{"formula": "CsCa2Nb3O10", "sg": "P21/c", "xc": "r2SCAN", "bulk modulus [GPa]": 90}
{"formula": "trigonal CaGaAlSi", "sg": "No. 164", "xc": "PBEsol", "bulk modulus [GPa]": 58}